crystal  system  theory  result
gaseous CuH⁻  doublet, anion of: copper monohydride  ωB97X-D3(BJ)  distance between Cu and H 1.574 angstrom
gaseous CuH⁺  doublet, cation of: copper monohydride  ωB97X-D3(BJ)  distance between Cu and H 1.507 angstrom
gas-phase ligand exchange Cu(iPr-amd) + AlH3 → CuH + AlH2(iPr-amd)  iPr-amd: N,N'-diisopropylacetamidinate  ωB97X-D3(BJ)  Cu–H internuclear separation for the new bond in the first-listed product 1.49 angstrom; Mayer's bond order for the new copper-hydrogen bond in the first-listed product 1.02; Hirshfeld charge of Cu in the first product 0.20 e; Al-N bond length in the second product (bond formed by the reaction) 1.93 angstrom; Mayer bond order of the second product's new aluminum–nitrogen bond 1.34; q_Hirshfeld(Al) in product 2 0.36 e